{"compound": "BaPdTeO6", "space_group": "P312", "method": "r²SCAN shifted to the HSE06 gap", "refractive index at long wavelengths": 2.09, "electronic permittivity": 4.35, "refractive index at 589 nm": 2.18, "birefringence at long wavelengths": 0.176, "birefringence at 589 nm": 0.220, "Abbe number": 15}
{"compound": "CdCo2Br6", "space_group": "C2/m, monoclinic", "method": "r²SCAN+U+rVV10 shifted to the HSE06 gap", "refractive index at long wavelengths": 1.91, "electronic permittivity": 3.65, "refractive index at 589 nm": 1.97, "birefringence at long wavelengths": 0.023, "birefringence at 589 nm": 0.028, "Abbe number": 22}
{"compound": "thorium(IV) phosphide (Th3P4)", "space_group": "I-43d, cubic", "method": "r²SCAN shifted to the HSE06 gap", "refractive index at long wavelengths": 4.22, "electronic permittivity": 17.8, "refractive index at 589 nm": 3.92, "onset of direct absorption at 1 per μm [eV]": 0.90, "calculated onset above band gap [eV]": 0.22, "onset of direct absorption at 10 per μm [eV]": 1.32}
{"compound": "K2LiRuF6", "space_group": "I4/mmm, tetragonal", "method": "r²SCAN shifted to the HSE06 gap", "refractive index at long wavelengths": 1.54, "electronic permittivity": 2.38, "refractive index at 589 nm": 1.56, "birefringence at long wavelengths": 0.020, "birefringence at 589 nm": 0.022, "onset of direct absorption at 1 per μm [eV]": 4.06}
{"compound": "Ac2NpN2Te2", "space_group": "C2/m, monoclinic", "method": "r²SCAN+rVV10 shifted to the HSE06 gap", "refractive index at long wavelengths": 3.02, "electronic permittivity": 9.10, "refractive index at 589 nm": 2.54, "birefringence at long wavelengths": 0.746, "birefringence at 589 nm": 1.080, "onset of direct absorption at 1 per μm [eV]": 0.97}
{"compound": "C5H6N10O", "space_group": "P-1", "method": "r²SCAN+rVV10 shifted to the HSE06 gap", "refractive index at long wavelengths": 1.85, "electronic permittivity": 3.44, "refractive index at 589 nm": 1.92, "birefringence at long wavelengths": 0.560, "birefringence at 589 nm": 0.640, "Abbe number": 15}
{"compound": "AuCrS4", "space_group": "P2/m, monoclinic", "method": "r²SCAN shifted to the HSE06 gap", "refractive index at long wavelengths": 3.15, "electronic permittivity": 9.91, "refractive index at 589 nm": 3.86, "birefringence at long wavelengths": 0.464, "birefringence at 589 nm": 0.858, "onset of direct absorption at 1 per μm [eV]": 1.82}
{"compound": "Ga2Te5", "space_group": "Cc", "method": "r²SCAN+rVV10 shifted to the HSE06 gap", "refractive index at long wavelengths": 3.69, "electronic permittivity": 13.6, "refractive index at 589 nm": 4.57, "birefringence at long wavelengths": 0.861, "birefringence at 589 nm": 1.424, "onset of direct absorption at 1 per μm [eV]": 1.35}
{"compound": "FrRb3H4", "space_group": "I4/mmm, tetragonal", "method": "r²SCAN+rVV10 shifted to the HSE06 gap", "refractive index at long wavelengths": 1.67, "electronic permittivity": 2.78, "refractive index at 589 nm": 1.73, "birefringence at long wavelengths": 0.006, "birefringence at 589 nm": 0.007, "Abbe number": 15}
{"compound": "C13H9NOS", "space_group": "P21, monoclinic", "method": "r²SCAN+rVV10 shifted to the HSE06 gap", "refractive index at long wavelengths": 1.96, "electronic permittivity": 3.83, "refractive index at 589 nm": 2.06, "birefringence at long wavelengths": 0.596, "birefringence at 589 nm": 0.706, "Abbe number": 10}
{"compound": "K6AuBr5", "space_group": "C2/m", "method": "r²SCAN+rVV10 shifted to the HSE06 gap", "refractive index at long wavelengths": 1.72, "electronic permittivity": 2.95, "refractive index at 589 nm": 1.76, "birefringence at long wavelengths": 0.000, "birefringence at 589 nm": 0.000, "Abbe number": 21}
{"compound": "Ba2PoF8", "space_group": "Imm2", "method": "r²SCAN shifted to the HSE06 gap", "refractive index at long wavelengths": 1.68, "electronic permittivity": 2.82, "refractive index at 589 nm": 1.70, "birefringence at long wavelengths": 0.061, "birefringence at 589 nm": 0.064, "Abbe number": 54}
{"compound": "AgZn2GaS4", "space_group": "I-42m", "method": "r²SCAN shifted to the HSE06 gap", "refractive index at long wavelengths": 2.36, "electronic permittivity": 5.57, "refractive index at 589 nm": 2.48, "birefringence at long wavelengths": 0.017, "birefringence at 589 nm": 0.017, "onset of direct absorption at 1 per μm [eV]": 2.78}
{"compound": "Cd2Sn2As3P", "space_group": "C2", "method": "r²SCAN+rVV10 shifted to the HSE06 gap", "refractive index at long wavelengths": 3.52, "electronic permittivity": 12.4, "refractive index at 589 nm": 4.33, "birefringence at long wavelengths": 0.082, "birefringence at 589 nm": 0.130, "onset of direct absorption at 1 per μm [eV]": 0.65}
{"compound": "C17H17BrClNO3", "space_group": "P-1, triclinic", "method": "r²SCAN+rVV10 shifted to the HSE06 gap", "refractive index at long wavelengths": 1.75, "electronic permittivity": 3.07, "refractive index at 589 nm": 1.79, "birefringence at long wavelengths": 0.050, "birefringence at 589 nm": 0.052, "Abbe number": 24}
{"compound": "RbErSnTe3", "space_group": "P21/m, monoclinic", "method": "r²SCAN+rVV10 shifted to the HSE06 gap", "refractive index at long wavelengths": 2.89, "electronic permittivity": 8.37, "refractive index at 589 nm": 3.03, "birefringence at long wavelengths": 0.590, "birefringence at 589 nm": 0.503, "onset of direct absorption at 1 per μm [eV]": 1.46}